First-principles data

- hydroxylated monoclinic ZrO2(-111), with 4.5 bridging OH per nm², carrying the product of O-H* + Ru(dmpd)2 → O-Ru(dmpd)* + Hdmpd, reaction Ru(dmpd)* + H2 → RuH(dmpd)* + H* (with that H on an atom that held the fragment), 1.33 nm² cell, gas at 10 Pa: transition-state theory on optB88-vdW//r2SCAN+rVV10 (remark: not checked against measurements; the precursor's own reaction is doubtful) decadic logarithm of the reverse reaction rate constant, k in s⁻¹, at 250 °C 7.8
- model of the native oxide film on cobalt, wurtzite CoO(0001) with bridging OH at a surface density of 5.7 nm⁻², reaction Hf(NO3)4 → Hf(NO3)3* + NO3*, 1.40 nm² cell, gas at 10 Pa: transition-state theory on r2SCAN+rVV10 (remark: this method missed its lab check on sticking probabilities; a lower path may exist) decadic logarithm of the reverse reaction rate constant, k in s⁻¹, at 250 °C 0.3
- (2×2)-O/Ru(0001) with 1/4 ML of O at hcp sites, reaction Hf(OtBu)4 → Hf(OtBu)3* + OtBu* (Hf(OtBu)4 = tetrakis(tert-butoxo)hafnium), 1.76 nm² cell, gas at 10 Pa: transition-state theory on rev-vdW-DF2//r2SCAN+rVV10 (remark: this method missed its lab check on sticking probabilities; the saddle covers only part of the step; the saddle may be that of another motion) decadic logarithm of the reverse reaction rate constant, k in s⁻¹, at 250 °C 1.1
- Si0.5Ge0.5(100) surface in which each Si–Ge dimer has OH on Si and H on Ge, with the OH alternating between the two sides of the row, reaction OH* + aniline → NHPh* + H2O, 1.22 nm² cell, gas at 10 Pa: transition-state theory on ωB97M-V//r2SCAN+rVV10 (remark: r2SCAN+rVV10 missed its lab check on sticking probabilities; a higher saddle may lie on the way; one random arrangement of the alloy) decadic logarithm of the reverse reaction rate constant, k in s⁻¹, at 250 °C -0.9
- amorphous Si3N4 with 4.3 NH2 and 4.3 NH per nm², reaction N-H* + Ru(EtCp)(dmpd) → N-Ru(dmpd)* + EtCpH (Ru(EtCp)(dmpd) = (2,4-dimethylpentadienyl)(ethylcyclopentadienyl)ruthenium) at a full inhibitor layer of acetic acid (bound by AcOH + NH2* → C2H3O2* + NH3; 4.3 per nm²), less one molecule per cell,, 1.16 nm² cell, gas at 10 Pa: transition-state theory on optB88-vdW//r2SCAN+rVV10 (remark: not checked against measurements; a spectator ligand has slipped on or left its metal; its edge-sharing tetrahedra may be unusually reactive; one patch of a glass that a learned potential made; the slab has a lower form; with estimated vibrations) decadic logarithm of the reverse reaction rate constant, k in s⁻¹, at 250 °C 9.3
- bare tungsten(110), reaction Mo(cht)(CO)3 → Mo(cht)(CO)3* (between the inhibitors; Mo(cht)(CO)3 = tricarbonyl(cycloheptatriene)molybdenum) at a full inhibitor layer of 3-hexyne (bound by hexyne → C6H9* + ½ H2; 3.4 per nm²), less one molecule per cell,, 1.48 nm² cell, gas at 10 Pa: transition-state theory on optB88-vdW//r2SCAN+rVV10 (remark: not checked against measurements; from a constrained structure, not a true saddle; the top may be a constrained point on the way into the layer; with estimated vibrations) decadic logarithm of the reverse reaction rate constant, k in s⁻¹, at 250 °C -11.9, base-10 logarithm of the reactive sticking coefficient, 250 °C -4.3
- pristine Si–Co–Si trilayer-terminated CoSi2(111), reaction MoCl5 → MoCl4* + Cl* at a full inhibitor layer of butanethiol (bound by BuSH → C4H9S* + H*; 3.6 per nm²), 1.10 nm² cell, gas at 10 Pa: transition-state theory on optB88-vdW//r2SCAN+rVV10 (remark: not checked against measurements; a product has no bond to the surface, and might desorb; each molecule is taken to wait as the bound ion; from a constrained structure, not a true saddle; with estimated vibrations) decadic logarithm of the reverse reaction rate constant, k in s⁻¹, at 400 °C 11.4
- bare TiN(100) surface, reaction MoF6 → MoF5* + F* at a full inhibitor layer of acetic acid (bound by AcOH → C2H3O2* + ½ H2; 5.6 per nm²), 1.78 nm² cell, gas at 10 Pa: transition-state theory on optB88-vdW//r2SCAN+rVV10 (remark: not checked against measurements; each molecule is taken to wait as the bound ion; from a constrained structure, not a true saddle; other bonds change too; the inhibitors move aside, over an unknown barrier; the top may be a constrained point on the way into the layer; with estimated vibrations) decadic logarithm of the reverse reaction rate constant, k in s⁻¹, at 400 °C 1.9